| Compound | Case | Theory | Result |
|---|---|---|---|
| gaseous SbOF | name: fluorooxoantimony | ωB97X-D3(BJ) | zero point energy (ZPE) 0.112 eV |
| gaseous CH3OO | name: methylperoxyl radical | CCSD(T)//ωB97X-D3(BJ) | EA_adiab 1.13 eV |